1. amorphous SiO2 with a surface OH density of 4.1 nm⁻², adsorbed product of the step O-H* + O-Zr(NMe2)3* → (O)2Zr(NMe2)2* + HNMe2 (earlier: Zr(NMe2)4 binds at O-H and loses NMe2 as HNMe2), coverage 0.69 per nm²: r2SCAN on r2SCAN+rVV10 geometries (remark: one small patch, and a learned potential made the glass; the surface is metastable, as it has a lower form; the product may have lower forms) shift of the vacuum level by the adsorbate (relative to the adsorbate-free surface) -0.32 eV